hexagonal hafnium gold tin nitride Hf$_{4}$AuSnN$_{2}$ (P$\bar{6}$m2) | r2SCAN+D3(BJ) | density of states within about 0.4 eV of the Fermi level 0.330 states/eV per atom
hexagonal zinc telluride (P6$_{4}$22) | HISS | computed smallest direct gap 1.667 eV [measured: ZnTe (cubic, F-43m): band gap = 2.2 eV (298 K)]
monoclinic Ti$_{4}$Co$_{2}$Al$_{5}$ intermetallic (P2/m) | PBEsol | volume 15.0 Å³ per atom
ilmenite cadmium metastannate, P incorporated on the Cd sublattice, site fraction 1/8 | r2SCAN | lattice constant a 5.467 Å | lattice constant c 15.34 Å | mean distance from the doped site to its 6 nearest neighbours 2.366 Å | change in volume per atom 1.763 %
tetragonal MgLa$_{4}$Cu intermetallic (P4/mmm) | r2SCAN+SOC (remark: doubtful: it includes the strain energy of another functional's geometry) | energy of formation -0.05 eV per atom
tetragonal zirconium titanium tantalum germanide ZrTi$_{2}$TaGe$_{2}$ (P4mm), Hf incorporated on the Ti sublattice, site fraction 1/8 | r2SCAN+rVV10 | density of states within about 0.4 eV of the Fermi level 0.645 states/eV per atom
orthorhombic zirconium iridium platinum silicide Zr$_{2}$IrPtSi$_{2}$ (Pmn2$_{1}$) | MACE-MPA-0 (machine-learned potential) | volume 16.4 Å³ per atom
cubic lithium copper silicide LiCu$_{2}$Si (Fm$\bar{3}$m), (110) surface plane, thickness t = 8.0 Å | HSE12s | computed band gap 0.00 eV
trirutile zinc tantalate, (100) surface plane, thickness t = 9.5 Å | HSE06 | ionization potential 8.84 eV
tetragonal BeCdSnSiP$_{4}$ (I$\bar{4}$) | MS2 | volume 20.6 Å³ per atom
tetragonal niobium nickel silicide NbNi$_{9}$Si$_{2}$ (P4/mmm), Sb incorporated on the Si sublattice, site fraction 1/8 | optB86b-vdW (remark: doubtful: it includes the strain energy of another functional's geometry) | substitution energy 1.51 eV
trigonal In$_{3}$B$_{3}$P$_{5}$As (P3m1), Ga incorporated on the B sublattice (next to 3 As and 1 P), site fraction 1/9 | r2SCAN-L | density of states within about 0.4 eV of the Fermi level 0.077 states/eV per atom
trigonal W$_{2}$Mo$_{4}$C$_{5}$Si (P3m1) | PBEsol | energy of formation -0.18 eV per atom
TaNb4 (I4/m), (001) surface, 8.2 Å film | HSE06 (remark: doubtful: it includes the strain energy of another functional's geometry) | surface energy 2.42 J/m²
lead tin selenide PbSnSe$_{2}$, neutral antisite Pb on the Sn sublattice in a sheet, supercell of 36 atoms | r2SCAN+rVV10 | height between the outermost atoms 6.245 Å | mean outward shift of the defect site's first shell of neighbours -0.002 Å | largest shift of a host atom 0.088 Å
MgIrRhAl (F-43m), (110) surface, 8.5 Å film | LDA | work function 4.77 eV
Ta3TiC3Si (Cm), (010) surface, 7.6 Å film | WC | density of states within about 0.2 eV of the Fermi level 0.495 states/eV per atom
monoclinic BaTeSe$_{2}$ (C2/c) | PBEsol | lattice constant a 6.976 Å | lattice constant b 9.437 Å | lattice constant c 7.367 Å
rhombohedral V$_{7}$W$_{6}$ intermetallic (R$\bar{3}$m) | r2SCAN | density of states within about 0.4 eV of the Fermi level 0.785 states/eV per atom
MnIr3 (P-6m2) | PBEsol+DMFT | computed band gap 0.00 eV
Ta$_{5}$Ga$_{3}$ intermetallic, thin film exposing the (100) face, thickness of about 10 Å, with substitution of the outermost Ga by In | PBEsol | work function 4.36 eV
tetragonal Au$_{6}$CuIn$_{2}$ intermetallic (P4$_{2}$/mnm), (110) surface plane, thickness t = 12.5 Å | HSE06 | computed band gap 0.00 eV
Rb5CuBiSb (R3m) | r2SCAN | mean electron mass 0.19 electron masses
orthorhombic YScPd intermetallic (Pnma) | PBEsol | volume 22.1 Å³ per atom
hexagonal CsSnBi intermetallic (P6$_{3}$mc), (11$\bar{2}$0) surface plane, thickness t = 9.2 Å | optB86b-vdW | ionization potential 3.43 eV
monoclinic cesium lithium lead selenide CsLiPbSe$_{2}$ (C2/m) | HSE06 | energy of formation -1.04 eV per atom
tetragonal RaMnSbF (P4/nmm), (101) surface plane, thickness t = 8.2 Å | HSE06 (remark: not the ground state; doubtful: it includes the strain energy of another functional's geometry) | surface energy 0.66 J/m²
tetragonal ZrTi$_{2}$Mo intermetallic (P4/mmm), vanadium incorporated on the Ti sublattice, site fraction 1/16 | PBEsol | density of states within about 0.4 eV of the Fermi level 1.411 states/eV per atom
rhombohedral nickel molybdenum fluoride NiMoF$_{6}$ (R$\bar{3}$), neutral antisite Mo on the Ni sublattice, supercell of 32 atoms | r2SCAN (remark: doubtful: the result may have an error that comes from the set-up or the analysis) | largest spin moment on one atom 1.918 μB
tetragonal ZrTiPd intermetallic (I4mm), Sc incorporated on the Ti sublattice, site fraction 1/9 | r2SCAN | density of states within about 0.4 eV of the Fermi level 0.753 states/eV per atom
A15 V$_{3}$Au (Pm$\bar{3}$n) | r2SCAN-L | density of states within about 0.4 eV of the Fermi level 1.420 states/eV per atom
Ni2InSn3 (P42/mcm) | LDA (remark: doubtful: it includes the strain energy of another functional's geometry) | energy of formation -0.12 eV per atom